With rev-vdW-DF2, we obtain for the band of the bend of CH bonded to two C and Ru (mixed with the Si-O stretch of OH bonded to Ru and Si; the 5th highest in wavenumber of 5 such; 7 modes per cell) at the reacting site before the step O-Ru(C5H5)* + HCOOH → O-Ru(O2CH)* + CpH (earlier: RuCp2 binds at O-H and loses Cp as CpH) on hydroxylated α-cristobalite SiO2(101) (single silanols, 4.9 OH/nm²) (1.6 nm² supercell) (remark: not checked against measurements) an IR intensity per cell with the field normal to the surface of 76 km/mol.